In the lab, undoped ZnIn2S4 (phase not stated) shows a band gap of 2.96 eV (single crystal, 80 K, cathodoluminescence). HSE06+D3(BJ) predicts that substitutional As on the S site (site 1 of 4) in hexagonal indium zinc sulfide (space group No. 164) (1 in 24) (remark: doubtful: the cells may differ in a second way, such as a distortion that only some of them made, so their differences needn't come from the stated change) has a calculated widest gap near the Fermi level of 0.478 eV, a net spin moment of the cell of 1 μB and a largest spin moment on one atom of 0.197 μB.

As measured, undoped MgWO4 (wolframite, P2/c) has a band gap of 4.06 eV (direct, optical absorption). TPSS gives Sc substituting for W in wolframite-type MgWO4 (space group P2/c) (1 in 4) a calculated widest gap near the Fermi level of 2.509 eV and a calculated gap between filled and empty levels of 0.249 eV.

r²SCAN+D3(BJ) gives neutral antisite Zn on the Sn sublattice in Cd1 O8 Sn2 Zn3 (space group No. 166) (28-atom cell) a calculated widest gap near the Fermi level of 0.739 eV and a calculated gap between filled and empty levels of 0.000 eV.

AM05 gives neutral interstitial F in Ca1 F6 Na1 Y1 (space group No. 143) (27-atom cell) a calculated widest gap near the Fermi level of 6.460 eV and a calculated gap between filled and empty levels of 1.092 eV.

HSE06 predicts that substitutional Mn on the Cd site (next to 1 S and 3 Te) in Cd1 Mg1 S1 Te1 (space group No. 160) (1 in 8) has a calculated widest gap near the Fermi level of 1.122 eV, a calculated gap between filled and empty levels of 1.122 eV, a net spin moment of the cell of 5 μB and a largest spin moment on one atom of 4.411 μB.

HSE06 gives Ni substituting for Si in ZnSiO3 (space group Ibam) (1 in 8) a calculated widest gap near the Fermi level of 1.554 eV, a calculated gap between filled and empty levels of 1.152 eV, a net spin moment of the cell of 4 μB and a largest spin moment on one atom of 2.188 μB.

HSE06 predicts that Sr substituting for Mg in MgB4 (space group Pnma) (1 in 8) has a calculated widest gap near the Fermi level of 0.645 eV and a calculated gap between filled and empty levels of 0.645 eV.

HSE06 predicts that Ga4Al2N3P3 (space group P2) (remark: doubtful: the cell isn't fully relaxed) has a calculated widest gap near the Fermi level of 0.381 eV and a calculated gap between filled and empty levels of 0.381 eV.